Calculated properties

Task: estimate the scalar-relativistic MP2 result for an isolated pair of neutral Fe and Ga atoms (lowest electronic state found, classical scattering by the repulsive part of the potential, by centre-of-mass energy) (remark: not checked against measurements; less sure, as one determinant describes the pair poorly; far from CCSD(T), as second order isn't enough).
Answer: MTCS at 100 eV 3.51 Å² and MTCS at 300 eV 2.19 Å²

Task: estimate the transition-state theory on rev-vdW-DF2//r2SCAN+rVV10 result for the reaction Ru(tmm)(CO)3 → Ru(tmm)(CO)2* + CO (Ru(tmm)(CO)3 = tricarbonyl(trimethylenemethane)ruthenium) at a full inhibitor layer of acetic acid (bound by AcOH + OH* → C2H3O2* + H2O; 3.8 per nm²), less one molecule per cell, on model ruthenium native oxide, disordered RuO$_{2}$ on Ru(0001), OH density 3.8 per nm² (1.57 nm² cell, gas at 10 Pa) (remark: not checked against measurements; from a constrained structure, not a true saddle; its electronic state is in doubt; one patch of a glass that a learned potential made; the reference layer relaxed to a lower form; the true top may be higher; with estimated vibrations).
Answer: Arrhenius parameter E$_{a}$ for the rate constant from the adsorbed state at 250 °C 1.48 eV, log10 of the forward rate constant from the adsorbed state (s⁻¹) at 250 °C -1.8 and log10 of the reaction probability at 250 °C -14.7

Q: What does r²SCAN give for a freestanding 0.21-nm-thick (110)-oriented thin film of RuSi (ruthenium monosilicide) (Pm-3m) (1 atomic layer, 300 K, current along [001]) (remark: not checked against measurements; magnetic here, unlike the bulk, perhaps spuriously)?
A: The ballistic conductance per unit width for a Fermi level shift of -0.2 eV is 3.06 G₀/nm, the ballistic conductance per unit width for a Fermi level shift of -0.1 eV is 3.06 G₀/nm, the ballistic conductance per unit width for a Fermi level shift of +0.1 eV is 3.22 G₀/nm and the ballistic conductance per unit width for a Fermi level shift of +0.2 eV is 3.37 G₀/nm.

Q: What does PBE0-D3(BJ) give for the gas-phase reaction Si(OMe)3(SH) → Si(OMe)3 + SH (remark: not checked against measurements)?
A: The bond strength as the dissociation enthalpy at T = 298 K is 397.2 kJ/mol and the reaction entropy ΔS$_{r}$ (298 K, 1 bar) is 155 J/(mol K).

Task: estimate the DD-PBE0 on HSE06 geometries result for a substitutional B atom adjacent to a substitutional Pt atom in Si (silicon) (charge 0, spin 1/2, about C3v symmetry, nucleus: Si with 4 Si at 2.36 to 2.37 Å, 5.77 Å from the atom with the most spin, mean of 3 alike).
Answer: atomic spin population (Voronoi partitioning) 0.011 electrons

Q: What does r2SCAN+rVV10 give for the reaction Si-F + HF → Si-F + HF of one molecule with one Si-F bond in fluorinated silicate glass (SiOF) containing 7 at.% F (Si$_{36}$F$_{8}$O$_{68}$ cell) (at one 1.58 Å bond picked as typical, with the attacked Si bonded to F at 1.58, O at 1.60, O at 1.60 and O at 1.61 Å, and the leaving F to 1 Si, before the molecule comes) (remark: the glass is a bond-switching model)?
A: The net atomic charge on the attacked Si (Bader) is 3.28 e and the net Bader charge on the departing F is -0.85 e.

Task: estimate the r²SCAN result for Ag at the Cu/TaN coincidence phase boundary, (111) plane of Cu against the Ta-terminated (0001) plane of WC-type TaN (one solute atom per 0.66 nm², matched at 4:3 surface cells, rotated by 30°, TaN strained by -0.6% and -0.6%) (remark: not checked against measurements; an idealized interface, with no sites tried inside the TaN; the host has moments that may be an artifact; the conductor would break within itself first).
Answer: free-surface segregation energy of a solute from a substitutional site in bulk Cu to the Cu fracture surface (negative if bound) -0.58 eV

Q: What does transition-state theory on rev-vdW-DF2//r2SCAN+rVV10 give for HfCl4 adsorbed on a full inhibitor layer of 3-hexyne (bound by hexyne + H* → C6H11*; 2.5 per nm²), less one molecule per cell, on amorphous HfO$_{2}$ surface with an OH density of 6.7 nm⁻² (1.19 nm² cell) (remark: not checked against measurements; one patch of a glass that a learned potential made; with estimated vibrations)?
A: The activation energy of non-dissociative desorption at 250 °C (Arrhenius) is 1.45 eV, the log10 of the rate coefficient for molecular desorption in s⁻¹ at 150 °C is 0.5, the log10 of the rate coefficient for molecular desorption in s⁻¹ at 250 °C is 3.8 and the log10 of the rate coefficient for molecular desorption in s⁻¹ at 350 °C is 6.0.

Task: estimate the BEEF-vdW on rev-vdW-DF2 geometries result for an ordered monolayer of the thiol C12H26S (R-SH → RS* + ½ H2, R = dodecyl) on bare Ag(111) substrate (3.97 molecules per nm², 2 per cell) (remark: not checked against measurements).
Answer: work function of the bare surface 4.67 eV

Q: What does PBEsol on r2SCAN+rVV10 geometries give for Y in place of Hf at the 180° domain wall on (010) in polar orthorhombic (Pca21) Hf0.5Zr0.5O2 (with the tetragonal pattern kept and the polar layers in register, cations ordered in planes that alternate along c, at -2% biaxial strain across the polar axis, charge -1, defect at (0, 0, 0) of the non-polar parent's cell, one defect per 53 Å² of wall) (remark: not checked against measurements; the periodic cell distorts the wall's potential step; a lower state, in which the wall leaves or distant rows reverse, isn't counted; uncorrected for its images' field, which can attract the wall)?
A: The E$_{bind}$ (defect–wall, positive when attractive) is 0.330 eV.

Q: What does HISS give for W substituting for Ga near the a-Al$_{2}$O$_{3}$/a-InGaZnO$_{4}$ interface (6.7 Å into the amorphous InGaZnO4 from interface 1) (remark: one site in one model; shallow levels aren't counted; includes a wider rearrangement of the stack)?
A: The Fermi-level-independent charge state in the band gap of amorphous InGaZnO$_{4}$ is 3 e.

Task: estimate the r2SCAN+rVV10 result for the reaction Hf* + 4 F* + 4 CH4(g) → Hf vacancy + Hf(CH3)4(g) + 4 HF(g) at a top Hf atom (originally bonded to 6 F) on HfF$_{4}$ surface with (100) orientation (1.52 nm² cell) (remark: this method missed its lab check on which materials etch).
Answer: ΔE$_{rxn}$ per atom removed (overall reaction) 13.50 eV

Q: What does r2SCAN with semicore states give for an O atom (bonded to 2 In and 1 Zn at 2.00 to 2.06 Å) in low-density amorphous InGaZnO$_{4}$ (4.75 g/cm³) (defect-free, quenched sample 1) (remark: such values missed their lab check; a learned potential made the glass)?
A: The ¹⁷O quadrupole coupling constant (C_Q) is 4.16 MHz.

Task: estimate the r²SCAN result for H migration by the interstitial mechanism in IrO2 (P42/mnm) (at the highest saddle for diffusion along [001], H next to 2 O).
Answer: Bader charge on H 0.61 e and hydrogen atomic volume V from Bader partitioning 1.2 Å3

Task: estimate the r2SCAN+rVV10 result for a full inhibitor layer of CF3C2H4SH (bound by CF3C2H4SH → C3H4SF3* + ½ H2) on clean tungsten (110) surface (1.48 nm² cell, 6.1 molecules per nm²) (remark: its electronic state is in doubt).
Answer: mean S–W bond distance between adsorbate and surface 2.53 Å, mean Q$_{Bader}$ of a molecule's largest adsorbed fragment -0.60 e and μ$_{cell}$(inhibited) − μ$_{cell}$(uninhibited), positive for the positive end outward -0.35 e Å

Q: What does rev-vdW-DF2 give for H–N bond cleavage in adsorbed NH on Mo(111), leaving H* and N*?
A: The breaking N-H bond distance at the TS is 1.36 Å, the abs(ν$_{imag}$) at the TS, rigid slab is 1301 cm^-1, the transition-state net Bader charge of the adsorbate is -1.24 e and the zero-point energy correction to the forward activation energy is -0.18 eV.

Task: estimate the RPBE result for a regular Si-N bond near the interface of Si2N2O on Si(001) (2.2 Å into the amorphous Si2N2O from interface 1, total charge 0, reaction: Si-N + HF → Si-F + H-N) (remark: one path at one site in one model; the bonds that change differ from those named; may include a change elsewhere in the stack; not checked against measurements).
Answer: reaction energy -1.53 eV

Task: estimate the ωB97M-V//ωB97X-D3(BJ) result for gaseous Ru(NMe2)2 (name: bis(dimethylamido)ruthenium).
Answer: Ru 4d character of the vertically ionized orbital 40 %, Ru 5s character of the vertically ionized orbital 36 %, N 2p character of the vertically ionized orbital 18 % and r$_{rms}$ of the orbital vacated on vertical ionisation 1.7 Å

Task: estimate the r2SCAN+rVV10 result for the reaction HfCl4 → HfCl3* + Cl* at a full inhibitor layer of butanethiol (bound by BuSH → C4H9S* + H*; 0.7 per nm²) on dried amorphous SiO2, with strained, exposed Si and 1.4 free OH per nm² (1.45 nm² cell) (remark: not checked against measurements; from a constrained structure, not a true saddle; one patch of a glass that a learned potential made; the slab has a lower form).
Answer: transition-state energy relative to the separated reactants -1.01 eV, surface reaction barrier starting from the adsorbed state 0.04 eV and TS energy on the inhibited surface relative to that on the uninhibited surface, each at its best site -0.03 eV

Task: estimate the r²SCAN result for the Σ7 (321)[-111] symmetric tilt grain boundary in fcc Au (pulled along its normal at 0 K with the lateral lattice held, 44-site bicrystal 5.1 Å across at its narrowest with boundaries 12 Å apart, 450 eV cutoff, strain counted from the clean bicrystal's length, tension positive).
Answer: σ$_{n}$ at ε = 15.75% 10.3 GPa and σ$_{n}$ at ε = 18% 7.7 GPa

Q: What does harmonic transition-state theory on r2SCAN+rVV10//rev-vdW-DF2 give for the loss of one F atom from adsorbed SiF$_{2}$ to the Ni/Si-terminated NiSi(111) surface, leaving SiF* and F* (remark: the same calculation in rev-vdW-DF2 missed its lab check on barriers; the surface itself rearranges; no saddle, as the path falls straight to the products)?
A: The log10 of the rate constant of the forward reaction in s⁻¹ at 200 °C is 9.6, the log10 of the rate constant of the forward reaction in s⁻¹ at 300 °C is 10.1, the log10 of the rate constant of the forward reaction in s⁻¹ at 400 °C is 10.4, the log10 of the reverse rate coefficient in s⁻¹ per surface site at 300 °C, for unit coverages of the reacting species is 2.9 and the log10 of the fraction of gas-phase collisions with the surface that lead to reaction at 300 °C is 0.0.

Q: What does r²SCAN give for [1-100](1 1 -2 12) STGB of hcp Ru (remark: not checked against measurements)?
A: The Griffith work of fracture to the crystal's plain, relaxed surfaces is 4.34 J/m2 and the bulk work of separation W$_{sep}$ for the same planes as the GB is 6.42 J/m2.

Task: estimate the RPBE//rev-vdW-DF2 result for the reaction Hf(N(CH3)2)3(NH2)* → Hf(N(CH3)2)3* + NH2* on Hf/N-terminated HfN(100).
Answer: transition-state energy relative to the adsorbed reactant 1.05 eV

Q: What does LAK on r2SCAN geometries give for a Ga atom (bonded to 4 O; 3.87 Å from the defect) at an O vacancy (charge +2; the missing O was bonded to 2 Ga and 2 Zn; nearest metals Ga at 2.1 Å, Zn at 2.4 Å, Zn at 2.8 Å, Ga at 3.0 Å and Zn at 3.4 Å) in Ga-Zn-O in the amorphous phase (Ga:Zn at. ratio 1:2) (remark: such values missed their lab check; a learned potential made the glass; includes a lasting rearrangement of the glass)?
A: The quadrupole interaction constant C_Q of the ⁷¹Ga nucleus is -16.4 MHz.

Task: estimate the B2GP-PLYP-D3(BJ)//ωB97X-D3(BJ) result for the gas-phase ion-pair formation e⁻ + InCl2(NEtMe) → InCl2⁻ + NEtMe⁺ (rearranged) + e⁻ (remark: not checked against measurements).
Answer: thermodynamic threshold (T = 0 K) 4.24 eV

Q: What does RPBE ΔSCF on r2SCAN+rVV10 geometries give for a C atom (bonded to 3 H and C) of intact adsorbed Pt(MeCp)Me3 on bare RuAl(110) (coverage 1.00 per nm²) (remark: not checked against measurements; partly dissociated, with a bond stretched by over 18%; at best metastable, as a reacted form is lower)?
A: The core-level C 1s binding-energy shift (relative to C bonded to 3 H and C in gaseous Pt(MeCp)Me3, after adding the adsorbate-free surface's work function) is -1.46 eV.

Task: estimate the PW6B95-D3(BJ)//ωB97X-D3(BJ) result for the gas-phase silylation reaction BBr$_{3}$ + SiH$_{4}$ → BBr$_{2}$SiH$_{3}$ + HBr (remark: not checked against measurements).
Answer: activation enthalpy at 298 K relative to the separated reactants on the singlet surface 143.3 kJ/mol

Task: estimate the RPBE//rev-vdW-DF2 result for surface decomposition of NH$_{3}$* to NH$_{2}$* + H* on the Si termination of NbSi$_{2}$(10-12) (remark: not checked against measurements).
Answer: reaction energy for separately adsorbed reactants and products -0.65 eV

Q: What does ωB97X-D3(BJ) give for the product complex of the gas-phase reaction HfCp2Cl2 + cyclo[NHSiH2NHSiH2] → Hf(cyclo[NSiH2NHSiH2])Cp2Cl + HCl (singlet; second reactant: a molecular model of a silazane ring of two Si; surface modeled: silicon nitride)?
A: The H-Cl internuclear distance for the bond formed in going from reactants to products is 1.34 Å and the H–Cl Mayer BO (bond made in the reaction) is 0.80.

Task: estimate the ωB97M-V//r2SCAN+rVV10 result for EtNH2 adsorbed on bare Ge(100), with buckled dimers (p(2×2)) (coverage 0.78 per nm², intact) (remark: the same calculation in r2SCAN+rVV10 missed its lab check).
Answer: adsorption energy (negative if bound) -1.66 eV

Task: estimate the CCSD(T)//ωB97X-D3(BJ) result for the Al(SiH$_{3}$)Cl + Cl channel of gas-phase Al(SiH$_{3}$)Cl$_{2}$ dissociation (remark: not checked against measurements).
Answer: bond dissociation energy at 0 K 5.01 eV

Task: estimate the rev-vdW-DF2 result for Mo(HI)NI$_{2}$ on Mo/N-terminated β-Mo$_{2}$N(001) (remark: some starts fell apart, so it may be short-lived).
Answer: shortest bond from adsorbate Mo to surface Mo 2.37 Å, shortest adsorbate-to-substrate I–Mo bond distance 2.87 Å, shortest adsorbate-to-substrate N–Mo bond distance 1.93 Å, maximum Mo–I bond distance in the adsorbate 3.16 Å, intramolecular I–H bond length of the adsorbed species 1.75 Å and intramolecular Mo–N bond length of the adsorbed species 1.85 Å